* aluminium nitride (AlN), pair made of a C-for-N substitution and a Si-for-Al substitution, charge +1, spin 1/2, about Cs symmetry, nucleus: Al with 4 N at 1.88 to 1.93 Å, 4.81 Å from the atom with the most spin: DD-PBE0 on HSE06 geometries (remark: the isotropic part lacks core polarization) ²⁷Al isotropic hyperfine coupling constant 3.49 MHz, ²⁷Al anisotropic hyperfine constant b (A∥ = a + 2b) 1.56 MHz
* theta-aluminum(III) oxide, pair made of a Mg-for-Al substitution and a Si-for-Al substitution, charge -1, spin 1/2, on the Al site with 4 O at a mean 1.77 Å and the Al site with 6 O at a mean 1.93 Å, about C1 symmetry, nucleus: Al with 4 O at 1.77 to 1.82 Å, 2.56 Å from the atom with the most spin: r²SCAN on HSE06 geometries (remark: this charge is never the stable one; the isotropic part lacks core polarization) ²⁷Al isotropic hyperfine coupling constant 133 MHz, ²⁷Al anisotropic hyperfine constant b (A∥ = a + 2b) 14.2 MHz